DFT results

At the DFT (PBE) level, CuGaSTe [I2_12_12_1] shows a longest distance from Te to its first shell of neighbours of 2.624 Å.

According to PBE+D3(BJ), SbVTe4 [Pmn2_1] (ε_biax = -3% in the (001) plane) has a longest distance from Te to its first shell of neighbours of 3.245 Å.

According to DFT (PBE), Pb6S3SeTe2 [C2/m] (uniaxial strain ε = +0.8% along [100]) has a longest distance from Te to its first shell of neighbours of 3.257 Å and a mean transverse strain of -0.259 %.

According to DFT (PBE), AgInSeTe [I2_12_12_1] has a longest distance from Te to its first shell of neighbours of 2.830 Å.

According to PBE+D3(BJ), VPtTe4 [P2/m] (ε_biax = -1.5% in the (100) plane) has a longest distance from Te to its first shell of neighbours of 2.734 Å and a strain normal to the (100) plane of 1.898 %.

At the PBE+D3(BJ) level, TeSe5 [C2] (+2.4% biaxial strain in the (001) plane) shows a longest distance from Te to its first shell of neighbours of 2.628 Å and a strain normal to the (001) plane of -1.469 %.

According to DFT (PBE), HgZn4Se4Te [Imm2] (-2.4% biaxial strain in the (001) plane) has a longest distance from Te to its first shell of neighbours of 2.625 Å and a strain normal to the (001) plane of 2.787 %.

At the rVV10 level, ordered PbGeSe1.5Te1.5 [Cm] (ε_biax = -3% in the (001) plane) shows a longest distance from Te to its first shell of neighbours of 3.747 Å and a strain normal to the (001) plane of 4.718 %.

At the DFT (PBEsol) level, ordered InTe0.25Se0.25S0.5 [Pm] (ε_biax = -2.25% in the (001) plane) shows a longest distance from Te to its first shell of neighbours of 2.889 Å and a strain normal to the (001) plane of 1.096 %.

At the DFT (PBEsol) level, ordered CdSe0.5Te0.5 [Cm] (ε_biax = +2% in the (001) plane) shows a longest distance from Te to its first shell of neighbours of 2.853 Å and a strain normal to the (001) plane of -1.681 %.

According to DFT (PBEsol), rhodium ditelluride [Pnnm] (uniaxial strain ε = +1% along [010]) has a longest distance from Te to its first shell of neighbours of 2.965 Å and a mean transverse strain of -0.322 %.

According to DFT (PBEsol), MnAl2Te4 [Fmm2] (-1.6% biaxial strain in the (001) plane) has a longest distance from Te to its first shell of neighbours of 2.662 Å.

At the DFT (PBEsol) level, ordered Cd0.25Zn0.75S0.75Te0.125Se0.125 [Pm] (ε_biax = +1% in the (100) plane) shows a longest distance from Te to its first shell of neighbours of 2.600 Å and a strain normal to the (100) plane of -0.852 %.

At the DFT (PBEsol) level, MgPdTe4 [P2_1/c] (ε_biax = -0.5% in the (010) plane) shows a longest distance from Te to its first shell of neighbours of 2.969 Å and a strain normal to the (010) plane of 0.511 %.

At the PBE+D3(BJ) level, NbSnSe2Te2 [P2/m] (ε_biax = -3% in the (001) plane) shows a longest distance from Te to its first shell of neighbours of 2.974 Å and a strain normal to the (001) plane of 1.725 %.

According to DFT (PBE), Ru2CTe [Pmn2_1] (ε_biax = -1.6% in the (001) plane) has a longest distance from Te to its first shell of neighbours of 3.067 Å and a strain normal to the (001) plane of 2.201 %.

At the DFT (PBE) level, Zn6STe5 [Cm] (ε_biax = +1% in the (010) plane) shows a longest distance from Te to its first shell of neighbours of 2.722 Å and a strain normal to the (010) plane of -0.671 %.

According to DFT (r2SCAN), SnPbCd2Zn4Te8 [Pm] (ε_biax = +1.2% in the (010) plane) has a longest distance from Te to its first shell of neighbours of 3.015 Å and a strain normal to the (010) plane of -0.890 %.

At the DFT (r2SCAN) level, ordered Ag2Se0.5Te0.5 [Pc] (external pressure of 0.5 GPa) shows a longest distance from Te to its first shell of neighbours of 3.172 Å and a change in volume of -0.898 %.

According to DFT (PBE), ordered Zn0.5Hg0.5Se0.5Te0.5 [Pmm2] (ε_biax = +4.5% in the (001) plane) has a longest distance from Te to its first shell of neighbours of 2.856 Å and a strain normal to the (001) plane of -5.726 %.

According to PBE+D3(BJ), ordered MoS1.25Te0.75 [Pm] (uniaxial strain ε = +1% along [010]) has a longest distance from Te to its first shell of neighbours of 2.707 Å and a mean transverse strain of -0.184 %.

At the r2SCAN+rVV10 level, ordered MoS0.5Te1.5 [Imm2] shows a longest distance from Te to its first shell of neighbours of 2.739 Å.

According to DFT (PBE), FeCo2Te4 [C2/m] (at 2.5 GPa) has a longest distance from Te to its first shell of neighbours of 2.634 Å and a change in volume of -3.144 %.

According to PBE+D3(BJ), BiSbTe3 [P2_1/m] (ε_biax = +0.5% in the (001) plane) has a longest distance from Te to its first shell of neighbours of 3.230 Å.

According to DFT (PBE), Pb3Se2Te [C2/c] (ε_biax = -0.8% in the (100) plane) has a longest distance from Te to its first shell of neighbours of 3.258 Å and a strain normal to the (100) plane of 0.843 %.

According to DFT (r2SCAN), Pb5Se3Te2 [C2/m] (-0.8% biaxial strain in the (0001) plane) has a longest distance from Te to its first shell of neighbours of 3.236 Å and a strain normal to the (0001) plane of 0.832 %.

According to DFT (r2SCAN), ordered ZnSe0.5Te0.5 [Pm] (ε_biax = -0.75% in the (001) plane) has a longest distance from Te to its first shell of neighbours of 2.641 Å and a strain normal to the (001) plane of 0.426 %.

At the DFT (PBEsol) level, PtSTe [Cm] (uniaxial strain ε = +3% along [010]) shows a longest distance from Te to its first shell of neighbours of 2.686 Å and a mean transverse strain of -1.383 %.

According to rev-vdW-DF2, ordered W0.25Mo0.75S0.75Te1.25 [Pm] (external pressure of 2 GPa) has a longest distance from Te to its first shell of neighbours of 2.736 Å and a change in volume of -4.494 %.

At the DFT (r2SCAN) level, ordered InSbSe1.5Te1.5 [Imm2] shows a longest distance from Te to its first shell of neighbours of 3.316 Å.

According to r2SCAN+rVV10, ordered MoS0.75Te1.25 [Cm] (uniaxial strain ε = -3.6% along [010]) has a longest distance from Te to its first shell of neighbours of 2.747 Å and a mean transverse strain of 0.742 %.

At the DFT (PBE) level, AuTe2Cl [Cmcm] (external pressure of 0.5 GPa) shows a longest distance from Te to its first shell of neighbours of 2.811 Å and a change in volume of -1.756 %.